First-principles data

AlInO3 (R3c, rhombohedral), at 15 GPa
functional: DFT (LDA)
direction-averaged hole mass mh (harmonic mean): 2.841 m_e

rutile ZnF2 (P42/mnm)
functional: HSE03
calculated bandgap: 5.76 eV
measured: band gap = 7.0 eV

hafnium trialuminide (Pm-3m, cubic), on the lattice of HfRh3
functional: DFT (LDA)
average DOS within approximately ±0.2 eV of the Fermi level: 0.402 states/eV per atom

tetranickel nitride (P-43m, cubic), +2% biaxial strain in the (001) plane
functional: PET-OMAD-S (machine-learned potential)
average volume per atom: 10.4 Å3/atom

In4SbAs2P (P-42m)
functional: PET-OMat-S (machine-learned potential)
average volume per atom: 30.5 Å3/atom

Ti2GaAl (P4/mmm), +2.25% biaxial strain in the (001) plane, other dimensions held
functional: DFT (LDA)
remark: without LO-TO splitting
top zone-centre optical mode: 291 cm⁻¹

Ti2CO (R-3m, rhombohedral)
functional: DFT-PBE
average DOS within approximately ±0.2 eV of the Fermi level: 0.438 states/eV per atom
Fermi-surface average of vF: 4.436 10⁵ m/s

HgZnTe2 (P3m1, trigonal), -0.75% biaxial strain in the (0001) plane
functional: DFT-PBE
average volume per atom: 32.8 Å3/atom

GaAlS3 (R-3)
functional: PBE+D3(BJ)
direction-averaged hole mass mh (harmonic mean): 0.645 m_e

AlGaP2 (P3m1, trigonal), +1% biaxial strain in the (0001) plane
functional: DFT-PBE
lattice parameter a: 3.920 Å
unit-cell parameter c: 6.360 Å
theoretical density: 3.112 g cm⁻³
average nearest-neighbor distance: 2.393 Å
shortest Al–X distance (X in the first shell): 2.392 Å
maximum first-shell Al–neighbour separation r_max: 2.392 Å

SnGe (F-43m), at 1.5 GPa
functional: DFT-PBE
average volume per atom: 29.0 Å3/atom

digallium tritelluride, freestanding sheet, on the lattice of In2Te3
functional: optB88-vdW
remark: doubtful
work function φ: 5.60 eV